Simulation summary

## rhombohedral CdGa4Sb4S [R3m]
GW (G₀W₀@r2SCAN) results
calculated bandgap: 0.74 eV

## BaNi2S4 [P21/m]
hybrid DFT (HSE06) results
calculated bandgap: 1.97 eV

## monoclinic TeSeO4 [Cc]
GW (G₀W₀@r2SCAN) results
calculated bandgap: 4.82 eV

## monoclinic Cr3Rh7 [C2/m]
DFT (r2SCAN) results
calculated bandgap: 0.00 eV

## orthorhombic EuAgTiO4 [Pbcm]
hybrid DFT (HSE06) results
calculated bandgap: 3.00 eV

## monoclinic AcCuPuO6 [C2]
hybrid DFT (HSE06) results
calculated bandgap: 2.55 eV

## tetragonal Cu2Au5Ga [I4/mmm]
hybrid DFT (HSE06) results
calculated bandgap: 0.00 eV

## tetragonal Pd2Pt [I4/mmm]
hybrid DFT (HSE06) results
calculated bandgap: 0.00 eV